Task: estimate the DFT-r2SCAN result for Rh2Pd2Pt (Cmcm).
Answer: ρλ along the worst axis 10.1 ×10⁻¹⁶ Ω m²